DFT results

We ran r²SCAN+U on triclinic iron scandium vanadium oxide (FeSc2VO6) in P1 and found that its hole mass 6° off the (010) normal is 5.3 m₀ and its hole effective mass along a direction 5° from [10−1] is 31 m₀.